Compound	Space group	Case	Functional	Remark	Formation energy [eV]
Mg4SnSiO8	F-43m	neutral point defect V_Mg, 28-atom simulation cell, with respect to the elemental phases	revTPSS	doubtful: it includes the strain energy of another functional's geometry	8.73
Hf7ZrCN7	P1	neutral point defect V_N (site 6 of 7), 32-atom simulation cell, with respect to the elemental phases	PBEsol	doubtful	3.35